Computed values

[strained cells' stresses (r²SCAN+rVV10)] Mg2ZnTe3 (Cc): longitudinal elastic modulus (AMSET input) = 64 GPa
[r²SCAN] orthorhombic Ho3O4I (Cmcm): enthalpy of formation = -3.57 eV per atom
[HSE06] rhombohedral lithium orthotellurate (Li6TeO6) (R-3): calculated minimum direct energy gap = 5.24 eV, calculated fundamental gap including spin–orbit effects = 5.05 eV
[r²SCANh] trigonal barium metatantalate (BaTa2O6) (P-31m): net magnetic moment μ = 0.00 μB per atom
[strained cells' stresses (r²SCAN+rVV10)] LiI (P63mc): longitudinal elastic modulus (AMSET input) = 24 GPa
[rev-vdW-DF2] TiS2 (R-3m): calculated density = 3.00 g/cc, energy relative to competing phases = 28 meV atom⁻¹, electronic density of states at the Fermi level N(E_F) = 0.10 per eV per atom [observed: TiS2 (P-3m1): density = 3.22 g/cm³ (293 K)]
[anisotropic Eliashberg theory in r²SCAN] orthorhombic ScZr2N3 (Immm): anisotropic Migdal–Eliashberg critical temperature T_c calculated with r²SCAN = 3.4 K
[r²SCAN] CuMg2AlSe4 (I-42m): high-frequency dielectric constant ε_∞ (r2SCAN) = 5.40
[r²SCAN+rVV10] SrIr2Sn2 (P4/nmm): net magnetic moment μ = 0.00 μB per atom
[r²SCAN] monoclinic Au2AsP2 (C2/m): enthalpy of formation = -0.15 eV per atom
[strained cells' levels (r²SCAN, without spin-orbit coupling)] orthorhombic CdAlSbSe (Pmn2_1), temperature: 600, bands: hse06, carriers: holes, doping: 19: deformation potential E_def of the valence band = 3.0 eV
[r²SCAN+U] orthorhombic Mg3MnO4(021) surface (Cmmm): ionisation energy = 3.77 eV
[r²SCAN+rVV10] cubic promethium sesquioxide (Pm2O3) (Ia-3): enthalpy of formation = -3.72 eV per atom
[r²SCAN] orthorhombic Sr2Zn3O5(140) surface (Amm2): surface energy = 0.71 J m-2
[r²SCAN+U] triclinic Na5Fe3As2O10 (P1): rigidity modulus = 55 GPa, elastic modulus (E) = 137 GPa
[r²SCAN] orthorhombic Hg2CdSeS2 (Imm2): high-frequency dielectric constant ε_∞ (r2SCAN) = 9.99
[r²SCAN] hexagonal SrCu4Si (P-6m2): calculated density = 6.44 g/cc, energy relative to competing phases = 87 meV atom⁻¹, cohesive energy E_c = 3.80 eV per atom, electronic density of states at the Fermi level N(E_F) = 0.52 per eV per atom
[G0W0@r²SCAN] cubic Y4RuIn3 (Im-3m), start: r²SCAN: inelastic lifetime τ of 2 eV electrons in the G0W0 approximation = 7.2 fs, inelastic mean free path of electrons at 2 eV from one-shot GW = 2.4 nm, hot-hole lifetime at 2 eV (G0W0) = 3.8 fs, inelastic mean free path (IMFP) of 2 eV holes from G₀W₀ = 1.0 nm, inelastic mean free path of electrons at 5 eV from one-shot GW = 0.5 nm
[r²SCAN] Na5VO5 (Pbcm): lattice thermal conductivity along the most conductive direction at 300 K (BTE, r2SCAN) = 2.16 W/m·K
[PBE0] CaHf4N6 (Cmcm): enthalpy of formation = -1.71 eV per atom
[r²SCAN] monoclinic Ag2MgSiSe4 (Pc): compression modulus = 51 GPa
[r²SCAN, on the structure from HSEsol] monoclinic Cu2Ga2Te3S (C2): r2SCAN electronic dielectric constant ε_∞ = 10.36
[r²SCAN+rVV10] Ag6MnCl12 (R-3): cell volume per atom = 22.3 Å^3/atom
[r²SCAN] monoclinic KYBeF6 (P2_1/m): compression modulus = 53 GPa
[r²SCAN+U] inverse spinel diiron nickel tetraoxide (P4_122): rigidity modulus = 75 GPa, elastic modulus (E) = 201 GPa [observed: NiFe2O4 (Fd-3m): Young's modulus = 180 GPa; NiFe2O4 (trevorite, Fd-3m): shear modulus = 71.3 GPa (ultrasonic)]
[r²SCAN+rVV10] CdZnTe2 (I-42d): net magnetic moment μ = 0.00 μB per atom
[HSE06] benitoite-type BaSi4O9: calculated minimum direct energy gap = 6.45 eV
[r²SCAN+rVV10] triclinic BiZn2VO6 (P-1): calculated density = 6.32 g/cc, energy relative to competing phases = 10 meV atom⁻¹, cohesive energy E_c = 4.73 eV per atom
[rev-vdW-DF2] trigonal Cs6HgO2 (P-31m): enthalpy of formation = -0.81 eV per atom
[r²SCAN] orthorhombic YAsTe (Pnma): cell volume per atom = 25.5 Å^3/atom
[HSE06] YAlCO (P63mc): enthalpy of formation = -1.75 eV per atom
[r²SCAN] Li2SnN2 (P-3m1): calculated density = 5.34 g/cc, energy relative to competing phases = -65 meV atom⁻¹, cohesive energy E_c = 3.57 eV per atom